Calculated properties

According to DD-r2SCAN, H in an interstitial position paired with substitutional Pt in Si (net spin 1 μB at charge 0 and 0 μB at charge -1) (remark: the spin is unsure) has an offset ΔQ of the potential energy curve minima for charge states 0 and -1 of 2.03 amu^½ Å and a maximum ionic displacement between the 0 and -1 charge states of 0.13 angstrom. According to r2SCAN meta-GGA, LiNbO3 (R3c, No. 161) (LiNbO3-type structure, in shear on (0001) along [-1100], other stresses relaxed) (remark: not checked against measurements) has an engineering shear strain γ at the ideal shear strength of 18.9 %. According to RPBE ΔSCF on r2SCAN+rVV10 geometries, a surface Al atom (bonded to 6 Ni and 4 Al, and to F of the adsorbate; 0.1 Å above the adsorbate-free surface's top heavy atom; one of 2 alike) beside reacted F2 (split into 2 × F (on Al)) on bare, unpassivated (110) NiAl (coverage 1.08 per nm²) (remark: its lab check passed, but had no case like this; other products may be lower) has an aluminum 2p3/2 core-electron binding energy shift (ΔCEBE) from the same level in the substrate of 0.49 eV. At the r2SCAN+rVV10 level, the polar Pca2₁ phase of HfO2 with 6.25 cat.% Nd and compensating vacancies on 1.56% of O sites (stress-free, one quasi-random Hf30Nd2O63 cell, uniform polarization reversal with the polar and spacer layers swapping roles) (remark: not checked against measurements; another path to the same state is lower) shows a polarization switching barrier of 87.8 meV per formula unit. At the r2SCAN-D4//ωB97X-D3(BJ) level, the gas-phase dissociative electron attachment e⁻ + GaCl2(OiPr) → GaCl2⁻ + OiPr (remark: not checked against measurements) shows a 0 K thermochemical threshold energy of 0.57 eV. According to ωB97M-V/SMD//B3LYP-D4, the reaction of H2O2 with Sn(OH)3–OSn(OH)3 (model compound for SnO2) in water that cleaves the Sn–O linkage but not the reagent's O–O bond (3 further explicit waters, etchant at 1 mol/L, a path on which the metal first binds the new group) (remark: this method missed its lab check; includes the metal's uptake of water; the metal may hold too few waters; forms with a further bridge, which can be much lower, were left out) has a product complex (PC) electronic energy relative to infinitely separated reactants of -111.0 kJ mol⁻¹. According to r2SCAN meta-GGA, a Co dopant on a Zr site in monoclinic ZrO2 (P2_1/c, No. 14) (net spin 4 μB at charge -1 and 3 μB at charge -2) (remark: the host also self-traps holes; from an extrapolated curve; such barriers missed their lab check, and real ones can be far lower) has a ΔEb for hole capture, q = -2 (classical, from potential energy curves along the configuration coordinate) of 0.31 eV. At the r2SCAN meta-GGA level, a Si dopant on an In site paired with a P-on-In antisite defect in InP (charge +1, Cs symmetry, local vibrational mode: the 10th highest of 10 found about its light atoms, in a phonon gap) (remark: the defect has a further local mode, which wasn't calculated; further local modes may be missing) shows a proportion of the vibrational mode's kinetic energy localised on the phosphorus of the defect of 0.24, a mode KE fraction on P at 2.29 Å from the defect P (maximum over 2 such atoms) of 0.15, a fractional contribution to the mode kinetic energy from an In atom in the neighbourhood of the defect of 0.11, a mode KE fraction on a P neighbor at 2.29 Å from the defect P (lower value of 2 such neighbors) of 0.04, a proportion of the vibrational mode's kinetic energy localised on one phosphorus atom 2.27 Å from the defect's phosphorus of 0.03 and an angular deviation from ⟨111⟩ of the motion of the phosphorus atom in the defect of 4 degrees. At the r2SCAN meta-GGA level, an O atom (bonded to 2 Ga and 1 Zn; 3.97 Å from the defect) at an O vacancy (charge +2; the missing O was bonded to 2 In and 1 Ga; nearest metals In at 2.2 Å, Ga at 2.3 Å, In at 2.4 Å, In at 3.3 Å and Ga at 3.6 Å) in amorphous InGaZnO4 of low density (5.53 g/cm³) (remark: such values missed their lab check; a learned potential made the glass) shows a ¹⁷O C_Q of 5.94 MHz and an asymmetry parameter η of the electric field gradient tensor of 0.63. At the rev-vdW-DF2//r2SCAN+rVV10 level, the reaction EtSH → SEt* + H* (dissociative adsorption) on uncovered Mo(110) surface (1.12 nm² cell) (remark: not checked against measurements) shows an adsorption energy of the reactant before it reacts (negative values mean binding) of -1.73 eV and a reaction energy ΔE, separated reactants → product of -3.34 eV. According to r2SCAN meta-GGA, an extra Ru atom in organosilicate glass (SiCOH) with CH2 as a quarter of its bridges (charge +3, mean over cells' lowest sites) (remark: the glass is a bond-switching model; an electronic state is unsure) has a Ru Bader charge of 1.30 e and a net spin magnetization of 2.3 μB. At the r2SCAN+rVV10//rev-vdW-DF2 level, the reaction AlH2(MeCp)* → AlH2* + (MeCp)* on Al/Sc-terminated Al3Sc(111) (remark: the same calculation in rev-vdW-DF2 missed its lab check; DFT didn't follow the whole path) shows an activation energy from the adsorbed reactant of 0.43 eV and an energy of the activated complex relative to the reactant in the gas phase of -1.53 eV. At the transition-state theory on r2SCAN+rVV10 level, the reaction [C4H9S]* + Ru(cymene)(chd) → [C4H9S]Ru(cymene)* + chd (Ru(cymene)(chd) = (1,3-cyclohexadiene)(p-cymene)ruthenium) at a full inhibitor layer of butanethiol (bound by BuSH → C4H9S* + ½ H2; 5.7 per nm²) on bare Ru(0001) slab (1.57 nm² cell, gas at 10 Pa) (remark: not checked against measurements; from a constrained structure, not a true saddle; with estimated vibrations) shows a log10 of the frequency factor for reaction of the adsorbed molecule in s⁻¹ at 250 °C of 12.3 and a log10 of the rate constant from the adsorbed state in s⁻¹ at 250 °C of -62.6. At the harmonic transition-state theory on optB88-vdW//rev-vdW-DF2 level, the reaction IrCp(CO)2* → IrCp(CO)* + CO* on Ir(211) (remark: the same calculation in rev-vdW-DF2 missed its lab check on barriers; a pose with a barely broken bond is lower; it probably has a faster way to split) shows a lg(k_fwd/s⁻¹) at 200 °C of 12.6, a lg(k_fwd/s⁻¹) at 300 °C of 12.7 and a lg(k_fwd/s⁻¹) at 400 °C of 12.8. According to r2SCAN+rVV10, an m-phase (P21/c) ZrO2(001) capacitor with Ru(0001) top and bottom electrodes shorted together (8 cation planes thick, clamped to the polar phase's lattice, twofold axis a along the polar phase's long axis, hcp Ru strained to fit the film, abrupt single-domain model) (remark: not checked against measurements; the electrode is strained by up to 5.5%) has a polarization along the film normal for the mid-film structure at zero electric field, with respect to cubic fluorite of 0.0 μC cm⁻², a D-field in the middle of the film of 0.0 μC cm⁻² and an out-of-plane strain εzz in the middle of the film (vs. bulk at the same in-plane lattice constants) of 0.6 %. According to DFT-LDA, Ge-doped monoclinic Hf0.5Zr0.5O2 (P21/c) with 9.38% of cation sites substituted (stress-free, one quasi-random Zr15Hf14Ge3O64 cell) (remark: not checked against measurements) has a direction-averaged optical permittivity of 5.09. According to r2SCAN meta-GGA, Ta6Ga5 (P63/mmc) has a lattice parameter along the a axis of 8.882 angstrom and a unit-cell edge length c of 5.444 angstrom. At the r2SCAN-D4//ωB97X-D3(BJ) level, the gas-phase dissociative ionization e⁻ + PH2Me → PH2 + CH3⁺ + 2 e⁻ (remark: not checked against measurements) shows a 0 K thermochemical threshold energy of 12.90 eV. According to B2GP-PLYP-D3(BJ)//ωB97X-D3(BJ), the gas-phase dissociative electron attachment e⁻ + Sn(allyl)Me3 → Sn(allyl)Me2 + CH3⁻ (remark: not checked against measurements) has a 0 K thermochemical threshold energy of 2.92 eV. According to a collision-limit estimate on ωB97M(2)//PBE0-D3(BJ), the gas-phase reaction AlCl2(Me-amd) → AlCl2 + Me-amd (Me-amd: N,N'-dimethylacetamidinato) (remark: not checked against measurements) has an upper-bound log10 k(p→∞) at 200 °C, with k in s⁻¹ of -37.7, an upper-bound log10 k(p→∞) at 300 °C, with k in s⁻¹ of -27.6 and an upper-bound log10 k(p→∞) at 400 °C, with k in s⁻¹ of -20.5. At the r2SCAN+rVV10 level, a surface Al atom (bonded to 5 O; 1.4 Å below the adsorbate-free surface's top heavy atom) beside intact adsorbed MoF6 on (0001)-oriented α-Al2O3 with its surface hydroxylated to 15.3 bridging OH per nm² (coverage 0.73 per nm²) (remark: a bond of the surface opens) shows a length of the shortest aluminum–oxygen bond of 1.79 angstrom and an Al-O bond length (max) of 1.89 angstrom. According to r2SCAN on HSE06 geometries, a Zn-site vacancy paired with an Al dopant on a Zn site in ZnO (charge +1, spin 1, about Cs symmetry, nucleus: O with 4 Zn at 1.95 to 1.99 Å, 3.02 Å from the atom with the most spin, mean of 2 alike) (remark: in a test radical the isotropic part was over 25% off the all-electron value) has a ¹⁷O A_iso of -2.90 MHz and a ¹⁷O dipolar hyperfine coupling T (A∥ = a_iso + 2T) of -4.17 MHz. At the HSE06 (relaxed in HSE06) level, Cl on O's site in amorphous In-Zn oxide (In:Zn = 1:1) (remark: a learned potential made the glass; not checked against measurements; the sites that gave a value needn't be typical) shows a site-to-site standard deviation of the oxygen vacancy filling energy (from ½Cl2, charge 0 → +1, EF at the conduction band minimum) of 0.45 eV and a site-to-site standard deviation of the oxygen vacancy filling energy (from ½Cl2, charge +2 → +1, EF at the conduction band minimum) of 0.54 eV. At the transition-state theory on optB88-vdW//r2SCAN+rVV10 (no better than guessing on published processes) level, the initial uptake of tricarbonyl(trimethylenemethane)ruthenium after the inhibitor butanal (100 Pa; a layer with a one-molecule gap in each cell wherever it stays) on clean W(110) surface versus an a-SiO2 surface with 4.1 OH groups per nm² (precursor at 10 Pa) (remark: r2SCAN+rVV10 missed its lab check on sticking probabilities; first steps on ideal surfaces, not a film's selectivity; one patch of a glass that a learned potential made; the limits are for a further step that takes 1 s or no time; the reference surface relaxed to a lower form; the slab has a lower form; this approach missed its lab check on selectivity; uptake on W(110) is rough) shows a lower bound on the orders of magnitude by which uptake is faster on W(110) than on SiO2 at 150 °C of -5.7, a lower bound on the orders of magnitude by which uptake is faster on W(110) than on SiO2 at 250 °C of -4.6, a lower bound on the orders of magnitude by which uptake is faster on W(110) than on SiO2 at 350 °C of -3.5, an upper limit of log10 of the uptake rate on W(110) over that on SiO2 at 150 °C of 0.0, an upper limit of log10 of the uptake rate on W(110) over that on SiO2 at 250 °C of -2.3 and an upper limit of log10 of the uptake rate on W(110) over that on SiO2 at 350 °C of 0.4.